Simulation summary

## Ru4CuPtAl6 (space group C2/m)
r²SCAN results
mass density: 8.588 g cm⁻³
average nearest-neighbour interatomic distance: 2.551 Å
a: 8.316 Å
cell parameter along the b axis: 6.108 Å
unit-cell edge length c: 6.613 Å
cell angle beta (conventional cell): 108.3 deg

## AuMg4 (space group I4/mmm)
r²SCAN results
mass density: 4.835 g cm⁻³
average nearest-neighbour interatomic distance: 2.923 Å
a: 3.429 Å
unit-cell edge length c: 17.18 Å
average Mg-site bond length (12 nearest neighbors): 3.128 Å

## Au₄MnCu (space group P2/m)
r²SCAN results
mass density: 15.46 g cm⁻³
average nearest-neighbour interatomic distance: 2.730 Å
mean separation ⟨d⟩ between copper and its 12 closest neighbors: 2.787 Å
mean separation ⟨d⟩ between manganese and its 12 closest neighbors: 2.787 Å

## NbWTiO₉ (space group P3m1)
r²SCAN results
mass density: 4.499 g cm⁻³
a: 5.441 Å

## LaZnN (space group P4₂/mmc)
r²SCAN results
mass density: 6.623 g cm⁻³
average nearest-neighbour interatomic distance: 2.189 Å
a: 3.918 Å
unit-cell edge length c: 7.130 Å
average Zn-site bond length (2 nearest neighbors): 1.959 Å

## Ti₃V₃C₄Si₂ (space group P3m1)
r²SCAN results
mass density: 4.962 g cm⁻³
average nearest-neighbour interatomic distance: 2.159 Å
a: 2.998 Å
unit-cell edge length c: 17.23 Å
average V-site bond length (first coordination sphere): 2.087 Å

## K₃AgTe (space group P6₃/m)
r²SCAN results
mass density: 2.959 g cm⁻³
average nearest-neighbour interatomic distance: 3.236 Å
a: 9.315 Å
unit-cell edge length c: 5.269 Å
average K-site bond length (4 nearest neighbors): 3.543 Å

## InGa₄N₅ (space group Imm2)
r²SCAN results
mass density: 6.317 g cm⁻³
average nearest-neighbour interatomic distance: 1.966 Å
a: 3.246 Å
cell parameter along the b axis: 16.32 Å
unit-cell edge length c: 4.602 Å
average Ga-site bond length (4 nearest neighbors): 1.961 Å

## SrPtAs (space group P6̄m2)
r²SCAN results
mass density: 8.365 g cm⁻³
average nearest-neighbour interatomic distance: 2.755 Å
a: 4.268 Å
unit-cell edge length c: 4.500 Å
shortest Pt nearest-neighbor distance: 2.464 Å

## Cd₃AlGa₂Sb₃Te₃ (space group Cm)
HSE06 results
mass density: 5.423 g cm⁻³
average nearest-neighbour interatomic distance: 2.706 Å
a: 7.714 Å
cell parameter along the b axis: 13.36 Å
unit-cell edge length c: 7.871 Å
cell angle beta (conventional cell): 109.1 deg

## CaHAs (space group Pnma)
r²SCAN results
mass density: 3.362 g cm⁻³
average nearest-neighbour interatomic distance: 1.897 Å
a: 8.176 Å
cell parameter along the b axis: 4.559 Å
unit-cell edge length c: 6.149 Å
average As-site bond length (first coordination sphere): 1.537 Å

## ZrV₂CN₂ (space group Imm2)
r²SCAN results
mass density: 6.402 g cm⁻³
average nearest-neighbour interatomic distance: 2.064 Å
a: 3.044 Å
cell parameter along the b axis: 4.272 Å
unit-cell edge length c: 9.300 Å
average V-site bond length (6 nearest neighbors): 2.140 Å